Calculated properties

With r2SCAN, we obtain for NiTaV (space group Amm2) an interband ε2 (0.5 eV) of 127, an interband ε2 (0.75 eV) of 78, an interband ε2 (1 eV) of 58, an interband ε2 (1.25 eV) of 43, an interband ε2 (1.5 eV) of 39 and an interband ε2 (2 eV) of 28.